First-principles data

Calculations on Cl substituting for Co at the coincidence interface of Si-terminated CoSi2(111) with Ta-terminated WC-type TaN(0001) (substituting on the most open Co site, one solute atom per 0.86 nm², matched at 7:12 surface cells, rotated by 10.9°, TaN strained by -2.2% and -2.2%) with DFT (r2SCAN) (remark: not checked against measurements; an idealized interface, with no sites tried inside the TaN) yield an energy of the segregated solute minus that of the solute on a substitutional site in bulk CoSi2 of -0.36 eV.

Calculations on Co substituting for Si at the Σ11 (113)[1-10] symmetric tilt grain boundary in fluorite CoSi2 (substituting for Si 1.4 Å from the boundary plane, one antisite atom per 0.94 nm²) with DFT (r2SCAN) (remark: not checked against measurements) yield an energy of the segregated solute minus that of the solute on a substitutional site in bulk CoSi2 of -0.17 eV.

Calculations on Cl substituting for Co at the coincidence interface of Si-terminated CoSi2(111) with bcc Ta(110) (one solute atom per 1.22 nm², matched at 5:8 surface cells, rotated by 24.7°, Ta strained by 0.5% and -1.5%) with DFT (r2SCAN) (remark: not checked against measurements; an idealized interface, with no sites tried inside the Ta; the solute relaxes over 1 Å off that site) yield an impurity segregation energy at the most favourable site with respect to a substitutional lattice site in bulk CoSi2 (negative = exothermic) of -0.84 eV.

With DFT (r2SCAN), we obtain for substitution of Si by Cl at the coincidence interface formed by the Si-terminated (111) surface of CoSi2 and the (0001) surface of Ru (replacing silicon 2.5 Å away from the interface, one solute atom every 0.86 nm², ruthenium strained 2% and 2% to fit a 7:13 ratio of surface cells at 5.2° rotation) (remark: not checked against measurements; an idealized interface, with no sites tried inside the Ru) an energy of the segregated solute minus that of the solute on a substitutional site in bulk CoSi2 of -0.19 eV.

Calculations on P substituting for Si at the coincidence interface of Si-terminated CoSi2(111) with Ti(0001) (substituting on the most open Si site, one solute atom per 0.86 nm², matched at 7:12 surface cells, rotated by 10.9°, Ti strained by -2.2% and -2.2%) with DFT (r2SCAN) (remark: not checked against measurements; an idealized interface, with no sites tried inside the Ti; the partner has distorted; the host has moments that may be an artifact; the interface was relaxed in a higher electronic state) yield an energy of the segregated solute minus that of the solute on a substitutional site in bulk CoSi2 of 0.14 eV.

With DFT (r2SCAN), we obtain for the Sb_Si substitutional defect at the coincidence-site-lattice interface of Si-terminated CoSi2(111) with β-phase Si3N4(0001) (solute at the most compressed of the Si sites, 0.49 nm² of interface per solute, matching 4:1 surface unit cells, rotated 0°, Si3N4 at -1.2% and -1.2% strain) (remark: not checked against measurements; an idealized interface, with no sites tried inside the Si3N4) an energy of the segregated solute minus that of the solute on a substitutional site in bulk CoSi2 of 1.62 eV.

With DFT (r2SCAN), we obtain for Cl substituting for Si at the coincidence interface of Si-terminated CoSi2(111) with N-terminated wurtzite AlN(000-1) (solute at the most compressed of the Si sites, 1.10 nm² of interface per solute, matching 9:13 surface unit cells, rotated 13.9°, AlN at 0.7% and 0.7% strain) (remark: not checked against measurements; an idealized interface, with no sites tried inside the AlN; may not be fully relaxed) an energy of the segregated solute minus that of the solute on a substitutional site in bulk CoSi2 of -0.18 eV.

Calculations on S substituting for Si at the coincidence interface of Si-terminated CoSi2(111) with Si-terminated 3C-SiC(111) (one solute atom per 1.10 nm², matched at 9:13 surface cells, rotated by 13.9°, SiC strained by 1.5% and 1.5%) with DFT (r2SCAN) (remark: not checked against measurements; an idealized interface, with no sites tried inside the SiC) yield an impurity segregation energy at the most favourable site with respect to a substitutional lattice site in bulk CoSi2 (negative = exothermic) of -1.26 eV.